Calculated properties

compound  case  method  remark  result
O(2×1)/Mo(110) with threefold-hollow adsorption at θ_O = 0.5  C atom (bonded to F and 2 C; one of 2 alike) of intact adsorbed hexafluorobutadiene, coverage 0.89 per nm²  RPBE ΔSCF on r2SCAN+rVV10 geometries  not checked against measurements; a bond of the surface opens  core-level C 1s binding-energy shift (relative to C bonded to 2 C and F in gaseous C4F6, after adding the adsorbate-free surface's work function) -2.81 eV
a-SiO2 (4.1 Si-CH3/nm²)  C atom (in a molecule with no bond to the surface; bonded to 3 H and C; one of 3 alike) of intact adsorbed GaEt3, coverage 0.69 per nm²  HSE06 ΔSCF on r2SCAN+rVV10 geometries  not checked against measurements; one small patch, and a learned potential made the glass  C 1s BE shift from TEGa vapor (reference atom: C bonded to 3 H and C) -1.19 eV
amorphous HfO2 with 6.7 OH per nm²  C atom (bonded to 3 F and C; C-F 1.33 to 1.35 Å, C-C 1.54 Å) of intact adsorbed hexafluoroacetylacetone (enol), coverage 0.84 per nm²  PBEsol ΔSCF on r2SCAN+rVV10 geometries  not checked against measurements; one small patch, and a learned potential made the glass; at best metastable, as a reacted form is lower; a bond of the surface opens  chemical shift of the carbon 1s binding energy relative to carbon bound to 3 F and C in Hhfac vapour, with its heavy neighbours 1.34, 1.34, 1.34 and 1.52 Å away -2.01 eV
(110) face of silicon whose topmost atoms each carry a single hydrogen atom  C atom (in C2H5O2; bonded to H, 2 O and C) of reacted acetic acid (turned into C2H5O2 (with H from the slab, on Si)), coverage 0.80 per nm²  r2SCAN ΔSCF on r2SCAN+rVV10 geometries  not checked against measurements; other products may be lower  C 1s binding energy shift relative to C bonded to 2 O and C in gas-phase AcOH -2.64 eV; C 1s chemical shift in the initial-state approximation, referenced to carbon bonded to 2 O and one C in the free AcOH molecule -0.45 eV; ΔBE_final-state(C 1s) vs. C bonded to 2 O and C in AcOH(g) -2.19 eV
beta-trisilicon tetranitride  nearest-neighbor V(N)–C(Si) pair, charge -1, on the N site with 3 Si at 1.73 to 1.74 Å, atom: C with 3 N at 1.55 to 1.56 Å, part of the defect  r2SCAN ΔSCF  such values missed their lab check  C 1s BE shift referenced to the carbon-on-silicon defect with charge 0 -4.41 eV; C 1s BE shift due to initial-state effects, relative to the C-on-Si defect at q = 0 -4.06 eV; final-state relaxation contribution to the C 1s BE shift (reference: C on the Si sublattice at charge 0) -0.35 eV
bare α-Al2O3(0001)  C atom (bonded to 3 H and C; C-C 1.49 Å) of intact adsorbed acetone, coverage 0.73 per nm²  HSE06 ΔSCF on r2SCAN+rVV10 geometries  not checked against measurements; less sure, as electrons probably drifted into a level that the hole pulls down  core-level C 1s binding-energy shift (relative to C bonded to 3 H and C in gaseous acetone) 0.72 eV
Ru(0001), with a quarter layer of O in hcp hollows (2×2)  C atom (bonded to 3 H and Al; one of 2 alike) of intact adsorbed AlMe2(OiPr), coverage 0.99 per nm²  PBEsol ΔSCF on r2SCAN+rVV10 geometries  not checked against measurements  ΔBE (C 1s, adsorbate-free surface WF added) vs. C bonded to 3 H and Al in the gas-phase DMAI monomer, AlMe2(OiPr) -1.64 eV
clean Ir(111)  C atom (in CH3; bonded to 3 H, and to 2 Ir of the surface; one of 2 alike) of reacted SiMe3(NHSiMe3) (split into C4H13NSi2 (on Ir) and 2 × CH3 (on Ir)), coverage 0.98 per nm²  RPBE ΔSCF on r2SCAN+rVV10 geometries  not checked against measurements; other products may be lower  core-level C 1s binding-energy shift (relative to C bonded to 3 H and Si in gaseous SiMe3(NHSiMe3), after adding the adsorbate-free surface's work function) 0.38 eV